DFT results

the reactant adduct in the vapor-phase protolysis step Ta(NH2)2F3 + NH3 → Ta(NH2)3F2 + HF (multiplicity: singlet) was studied in ωB97X-D3(BJ), where its H-F bond distance (bond that forms during the reaction) equals 2.47 angstrom and its H–F Mayer BO (bond made in the reaction) equals 0.00.
the gas-phase complex formed between IrF6 and (CH3)2NNH2 before protolysis releases HF and leaves Ir(CH3N(CH3)NH)F5 (spin quartet) was studied in ωB97X-D3(BJ), where its H-F bond distance (bond that forms during the reaction) equals 1.91 angstrom and its H–F Mayer BO (bond made in the reaction) equals 0.05.
Within ωB97X-D3(BJ), the reactant complex of the protolysis reaction MoOF4 + CH3CH(CH3)OH → MoO(CH3CH(CH3)O)F3 + HF in the gas phase (multiplicity: singlet) is found to have a H-F bond distance (bond that forms during the reaction) of 2.57 angstrom and a H–F Mayer BO (bond made in the reaction) of 0.00.
the reactant complex of the protolysis reaction RuOF4 + (CH3)3CNH2 → RuO((CH3)3CNH)F3 + HF in the gas phase (multiplicity: singlet) was studied in ωB97X-D3(BJ), where its H-F bond distance (bond that forms during the reaction) equals 2.15 angstrom and its H–F Mayer BO (bond made in the reaction) equals 0.00.